- RhSi3P2 (space group P1): r2SCAN non-SOC r2SCAN band gap 0.60 eV
- Y2Zn2Te (space group R-3m): r2SCAN electric field gradient V<sub>zz</sub> at Te 1.92 ×10²¹ V/m², (V<sub>xx</sub> − V<sub>yy</sub>)/V<sub>zz</sub> at the Te site 0.00
- CuSnY (space group P6<sub>3</sub>/mmc), Sn-119 Mossbauer data: r2SCAN Sn isomer shift relative to CaSnO<sub>3</sub> or SnO<sub>2</sub> 1.63 mm/s, QS(Sn) -0.25 mm/s, electric field gradient V<sub>zz</sub> at Sn 3.02 ×10²¹ V/m², (V<sub>xx</sub> − V<sub>yy</sub>)/V<sub>zz</sub> at the Sn site 0.00
- C<sub>4</sub>H<sub>7</sub>CdN<sub>3</sub>O<sub>6</sub>S (space group P-1): r2SCAN+rVV10 m<sub>dh</sub>* 3.4 mₑ, effective density of states in the valence band at room temperature 1.6e+20 per cm³, valence-band separation E<sub>v1</sub> − E<sub>v2</sub> 0.22 eV
- Al<sub>3</sub>Ge<sub>2</sub>Mg<sub>3</sub>Ni (space group P-62m): r2SCAN absorption cross section per particle volume (C<sub>abs</sub>/V) for a small sphere immersed in water, 400 to 700 nm 9.7 μm²/μm³, absorption cross section per particle volume (C<sub>abs</sub>/V) for a small sphere immersed in water, 700 to 1350 nm 3.0 μm²/μm³
- LaN<sub>2</sub>Sr (space group C2/m): r2SCAN ΔH<sub>f</sub> -1.06 eV atom⁻¹
- AgCuFeO<sub>4</sub> (space group C2/m): r2SCAN+U effective mass of holes at an angle of 15° to [10−1] 0.53 mₑ, effective mass of holes at an angle of 27° to [101] 2.3 mₑ, effective mass of holes in the b direction 3.7 mₑ
- SrNi<sub>2</sub>(PO<sub>4</sub>)<sub>2</sub>·2H<sub>2</sub>O (space group C2/m): HSE06 calculated E<sub>gap</sub> 5.56 eV
- ClCuErO<sub>6</sub>Te<sub>2</sub> (space group P2<sub>1</sub>/c): r2SCAN+U (remark: 4f levels left out) energy above the ground-state hull 0.0 meV atom⁻¹, mass per unit volume 5.71 g/cc, net magnetic moment excluding 4f moments 0.00 μB per formula unit
- CrO<sub>6</sub>Ra<sub>2</sub>Ta (space group Fm-3m): r2SCAN+U mean Bader basin volume V<sub>Bader</sub> of Ra 22.7 Å³, mean Bader basin volume V<sub>Bader</sub> of Cr 8.2 Å³, mean Bader basin volume V<sub>Bader</sub> of Ta 9.1 Å³, mean Bader basin volume V<sub>Bader</sub> of O 12.3 Å³
- S<sub>2</sub>Sb<sub>2</sub>Te (space group C2/m): HSE06 calculated E<sub>gap</sub> 0.91 eV
- Cs7Fe4F15 (space group P21/c): HSE06 calculated direct band gap 3.43 eV
- C15H9N3O2 (space group P-1): r2SCAN+rVV10 shifted to the HSE06 gap photon energy at which the direct absorption coefficient reaches 1 μm⁻¹ 3.38 eV, calculated energy difference ΔE (absorption onset minus band gap) 0.04 eV, photon energy at which the direct absorption coefficient reaches 10 μm⁻¹ 3.39 eV, direct absorption coefficient at 589 nm 0.00 per μm, theoretical maximum power conversion efficiency of a 0.5 μm thick solar cell from direct absorption 1.8 %
- parakeldyshite (Na<sub>2</sub>O<sub>7</sub>Si<sub>2</sub>Zr): r2SCAN electron effective mass at 9° from [111] 0.65 mₑ, electron effective mass at 19° from [1−11] 0.83 mₑ, electron effective mass at 29° from [10−1] 1.2 mₑ
- AgIn<sub>3</sub> (space group P4/mmm): r2SCAN average Bader charge of Ag -0.29 e, average Bader charge of In 0.10 e
- Mg<sub>4</sub>Rh<sub>5</sub>W (space group P4/mmm): r2SCAN Fermi-level DOS including spin-orbit effects 0.53 per eV per atom, cohesive energy per atom with spin-orbit coupling (SOC) 4.46 eV atom⁻¹
- Cl<sub>8</sub>Np<sub>2</sub>O (space group Immm): r2SCAN+rVV10 total magnetic moment per atom 0.00 Bohr magnetons per atom
- PuVCl6 (space group C2/m): HSE06 calculated direct band gap 1.84 eV
- CaCuIr (space group Imma): r2SCAN density of states at the Fermi level 0.57 per eV per atom
- HfSnTi<sub>6</sub> (space group Amm2): r2SCAN hafnium 5d occupation number per atom 3.2, normalized first moment of the occupied Hf 5d projected density of states about E<sub>F</sub> -1.48 eV, titanium 3d occupation number per atom 2.9, normalized first moment of the occupied Ti 3d projected density of states about E<sub>F</sub> -1.24 eV, tin 5s occupation number per atom 1.4, normalized first moment of the occupied Sn 5s projected density of states about E<sub>F</sub> -8.21 eV
- CuGdPb (space group P6<sub>3</sub>mc), Gd-155 Mossbauer data: r2SCAN Gd isomer shift relative to the SmPd<sub>3</sub> source 0.50 mm/s, Gd quadrupole coupling constant -1.17 mm/s, electric field gradient V<sub>zz</sub> at Gd -2.65 ×10²¹ V/m², (V<sub>xx</sub> − V<sub>yy</sub>)/V<sub>zz</sub> at the Gd site 0.00
- C6H9NO5S (space group P21): r2SCAN+rVV10 distance between the nearest hydrogen and oxygen atoms 0.99 Å, distance between the nearest hydrogen and nitrogen atoms 1.03 Å, distance between the nearest carbon and hydrogen atoms 1.08 Å, distance between the nearest carbon and oxygen atoms 1.36 Å, d<sub>NN</sub>(C–C) 1.38 Å, distance between the nearest oxygen and sulfur atoms 1.45 Å
- La4Bi3 (space group I-43d): r2SCAN+rVV10 average Bader charge of La 1.27 e, average Bader charge of Bi -1.70 e
- Br<sub>6</sub>KRbTh (space group P-31c): r2SCAN+rVV10 shifted to the HSE06 gap photon energy at which the direct absorption coefficient reaches 1 μm⁻¹ 5.85 eV, calculated energy difference ΔE (absorption onset minus band gap) 0.17 eV, photon energy at which the direct absorption coefficient reaches 10 μm⁻¹ 5.89 eV, direct absorption coefficient at 589 nm 0.00 per μm, theoretical maximum power conversion efficiency of a 0.5 μm thick solar cell from direct absorption 0.0 %